Q: What does DFT (r2SCAN) give for Sr2Zn2BiAsF2 (#74) (remark: doubtful: the cell and its end members may not have kept one structure)?
A: The E_mix (ref. SrZnBiF and SrZnAsF, both P4/nmm) is 17.72 meV per atom.

Q: What does r2SCAN+D3(BJ) give for Sr4Zn4BiAs3F4 (#107) (remark: doubtful: it includes the strain energy of another functional's geometry)?
A: The E_mix (ref. SrZnBiF and SrZnAsF, both P4/nmm) is 14.54 meV per atom.